Ni in an interstitial position (Ni$_{\mathrm{i}}$) in diamond (C) (defect charge +1, spin moment 1 μ$_{B}$, 1×10²⁰ defects per cm³, phonon-electron scattering not included) was studied in r2SCAN + T-matrix and Boltzmann transport (remark: this method missed its lab check on dopants that give free carriers; leaves out scattering by the defect's spin or reorientation; may not be converged in the phonon mesh; rough, as its electronic state depends on the k-points; rough, as an atom is too loosely held to be harmonic), where its loss of lattice thermal conductivity (LTC) at 300 K equals 86 % and its defect-induced thermal resistivity at 300 K equals 2.7 m K/kW. K on the C site (KC) in 4H-SiC (space group P6$_{3}$mc, no. 186) (4H polytype, hexagonal carbon site, q = +1, 2 unpaired spins, without phonon-carrier scattering, defect density 1e20 cm⁻³, orientation-averaged) was studied in r2SCAN + T-matrix and Boltzmann transport (remark: this method missed its lab check on dopants that give free carriers; the defect's scattering is probably a little low; leaves out scattering by the defect's spin or reorientation), where its loss of lattice thermal conductivity (LTC) at 300 K equals 60 % and its defect-induced thermal resistivity at 300 K equals 3.5 m K/kW. Within r2SCAN + T-matrix and Boltzmann transport, Au on the Ga site (AuGa) in GaAs (defect conc. 1E20/cm³, zero charge, 2 unpaired e⁻) (remark: this method missed its lab check; leaves out scattering by the defect's spin or reorientation; rough, as its electronic state depends on the k-points; sensitive to a small gap between the defect's levels) is found to have a loss of lattice thermal conductivity (LTC) at 300 K of 60 % and a defect-induced thermal resistivity at 300 K of 36 m K/kW. Within r2SCAN + T-matrix and Boltzmann transport, Li in an interstitial position (Li$_{\mathrm{i}}$) in cassiterite (SnO$_{2}$) (defects of charge +1 at 1×10²⁰ cm⁻³, no scattering by free electrons or holes, mean over crystal directions) (remark: this method missed its lab check on dopants that give free carriers; the defect's scattering is probably a little low) is found to have a loss of lattice thermal conductivity (LTC) at 300 K of 15 % and a defect-induced thermal resistivity at 300 K of 3.8 m K/kW. B on the O site (BO) in ZnO (orientationally averaged, 1×10²⁰ cm⁻³ defects in the +3 charge state, B displaced on relaxation into an interstitial–vacancy-like pair, without phonon–carrier scattering) was studied in PBEsol (partly with r2SCAN force constants) + T-matrix and Boltzmann transport (remark: the same calculation in r2SCAN missed its lab check on dopants that give free carriers; the defect's scattering is probably a little low; from a small supercell, whose images affect the defect strongly; the force constants are rough), where its loss of lattice thermal conductivity (LTC) at 300 K equals 61 % and its defect-induced thermal resistivity at 300 K equals 33 m K/kW. As on the O site (AsO) in bixbyite In$_{2}$O$_{3}$ (space group Ia-3, no. 206) (q = +3, As relaxed into a vacancy–As_i-like complex, phonon–electron scattering omitted, n$_{def}$ = 1 × 10^20 cm^-3) was studied in r2SCAN + T-matrix and Boltzmann transport (remark: this method missed its lab check on dopants that give free carriers; the defect's scattering is probably a little low), where its loss of lattice thermal conductivity (LTC) at 300 K equals 44 % and its defect-induced thermal resistivity at 300 K equals 58 m K/kW. N in an interstitial position (N$_{\mathrm{i}}$) in zincblende BP (net charge -1 per defect, number density 1 x 10^20/cm^3, scattering by free charge carriers excluded) was studied in PBEsol (partly with r2SCAN force constants) + T-matrix and Boltzmann transport (remark: the same calculation in r2SCAN missed its lab check on dopants that give free carriers; may not be converged in the phonon mesh; from a small supercell, whose images affect the defect strongly; rough, as an atom is too loosely held to be harmonic), where its loss of lattice thermal conductivity (LTC) at 300 K equals 47 % and its defect-induced thermal resistivity at 300 K equals 1.8 m K/kW. Al on Si's site in beta-Si3N4 (space group P63/m) (neutral, 1 unpaired electron, 1e20 defects/cm³, averaged over directions) was studied in r2SCAN + T-matrix and Boltzmann transport (remark: this method missed its lab check; leaves out scattering by the defect's spin or reorientation; this method makes the pure crystal's conductivity far too high; a defect's relative effect may be much too large; sensitive to a small gap between the defect's levels), where its loss of lattice thermal conductivity (LTC) at 300 K equals 39 %. Fe in an interstitial position (Fe$_{\mathrm{i}}$) in zincblende BAs (defect charge +1, spin moment 3 μ$_{B}$, concentration 1·10²⁰ cm⁻³, neglecting scattering by free electrons and holes) was studied in PBEsol (partly with r2SCAN force constants) + T-matrix and Boltzmann transport (remark: the same calculation in r2SCAN missed its lab check on dopants that give free carriers; leaves out scattering by the defect's spin or reorientation; rough, as its electronic state depends on the k-points; sensitive to a small gap between the defect's levels), where its loss of lattice thermal conductivity (LTC) at 300 K equals 89 % and its defect-induced thermal resistivity at 300 K equals 6.7 m K/kW. Within r2SCAN + T-matrix and Boltzmann transport, Sb on the Zn site (SbZn) in ZnSe (net charge +1 per defect, number density 1 x 10^20/cm^3, scattering by free charge carriers excluded) (remark: this method missed its lab check on dopants that give free carriers; the defect's scattering is probably a little low) is found to have a loss of lattice thermal conductivity (LTC) at 300 K of 48 % and a defect-induced thermal resistivity at 300 K of 50 m K/kW. Within r2SCAN + T-matrix and Boltzmann transport, interstitial H in AlSb (space group F-43m) (charge +1, no free-carrier scattering, 1e20 defects/cm³) (remark: this method missed its lab check on dopants that give free carriers; the defect's scattering is probably a little low; rough, as an atom is too loosely held to be harmonic) is found to have a loss of lattice thermal conductivity (LTC) at 300 K of 39 % and a defect-induced thermal resistivity at 300 K of 10 m K/kW. Mo on In's site in wurtzite InN (space group P63mc) (charge +3, no free-carrier scattering, 1e20 defects/cm³, averaged over directions) was studied in HSE06 (partly with r2SCAN force constants) + T-matrix and Boltzmann transport (remark: the same calculation in r2SCAN missed its lab check on dopants that give free carriers; the defect's scattering is probably a little low; the change in the bonds probably reaches beyond the atoms calculated; from a small supercell, whose images affect the defect strongly), where its loss of lattice thermal conductivity (LTC) at 300 K equals 58 % and its defect-induced thermal resistivity at 300 K equals 10 m K/kW.